First-principles data

At the GGA-PBEsol level, LiYPtSn (F-43m) shows a formation energy of -0.95 eV/atom. At the r²SCAN level, α-quartz SiO2 (P3121) shows a formation energy of -3.02 eV/atom. In experiments on it, the formation enthalpy is -910.7 kJ/mol, or -3.1463 eV/atom (α-quartz, 298 K). According to r²SCAN, rhombohedral KLiY$_2$O$_4$ (R-3m) has a formation energy of -3.04 eV/atom. According to LDA, tetragonal CdP$_2$O$_6$ (I-4) has a formation energy of -2.20 eV/atom. At the r²SCAN level, cubic RuBe$_2$Si (F-43m) shows a formation energy of -0.11 eV/atom. At the r²SCAN level, hexagonal InNbS$_2$ (P-6m2) shows a formation energy of -1.04 eV/atom. According to r²SCAN, LaPdBi (F-43m) has a formation energy of -1.10 eV/atom. At the r²SCAN level, orthorhombic Lu$_2$Co$_4$B$_4$C$_2$H (Amm2) (spin-unpolarized) shows a formation energy of -0.37 eV/atom. According to r²SCAN, orthorhombic LuRe$_2$SiC (Cmcm) has a formation energy of -0.48 eV/atom. At the r²SCAN level, tetragonal BaSr$_2$S$_3$ (I4/mmm) shows a formation energy of -2.43 eV/atom. According to r2SCAN+rVV10, HfSnGeS6 (P312) has a formation energy of -0.79 eV/atom. According to r2SCAN+D4, monoclinic YGeCl$_5$ (P2$_1$/m) has a formation energy of -1.91 eV/atom.